First-principles data

Zn(C2H5)2F adsorbed on Mo(110) by rev-vdW-DF2 (remark: a bond is so stretched that an adsorbate may be little more than its pieces; some starts fell apart, so it may be short-lived) -> shortest Zn-Mo distance (adsorbate Zn, surface Mo) 2.66 Å, shortest C-Mo distance (adsorbate C, surface Mo) 2.62 Å, shortest F-Mo distance (adsorbate F, surface Mo) 2.00 Å, Zn-C bond length of the adsorbed species 2.02 Å, internal C-C bond length of the adsorbate 1.53 Å